{"compound": "NBN(ads) → BN(ads) + N(ads) on the Mo(110) surface", "method": "r2SCAN+rVV10//rev-vdW-DF2", "remark": "the same calculation in rev-vdW-DF2 missed its lab check", "activation barrier from the adsorbed reactant [eV]": 1.04}
{"compound": "the reaction CCCCC* → CCC* + C2* on Ru(0001)", "method": "RPBE//rev-vdW-DF2", "remark": "the barrier may be too low, as DFT didn't follow the whole path", "activation barrier from the adsorbed reactant [eV]": 1.20}
{"compound": "breakdown of Zn(C₂H₅)₂ already adsorbed on iridium (111) into Zn(C₂H₅)* and C₂H₅*", "method": "r2SCAN+rVV10//rev-vdW-DF2", "remark": "the same calculation in rev-vdW-DF2 missed its lab check; it probably has a faster way to split; further bonds break past the saddle", "activation barrier from the adsorbed reactant [eV]": 0.11, "energy of the transition state relative to the gas-phase reactant [eV]": -2.41}
{"compound": "the reaction SiFN(CH3)2* → SiN(CH3)2* + F* on Co/Si-terminated CoSi(100)", "method": "r2SCAN+rVV10//rev-vdW-DF2", "remark": "the same calculation in rev-vdW-DF2 missed its lab check; the slab's lower magnetic state isn't used", "activation barrier from the adsorbed reactant [eV]": 0.85}